{"formula": "Ti3V3MoCo", "sg": "Fmmm", "xc": "PBEsol", "atomic volume [Å³ per atom]": 14.0}
{"formula": "InAlS2Se", "sg": "Cmc2_1", "xc": "rev-vdW-DF2", "atomic volume [Å³ per atom]": 23.5}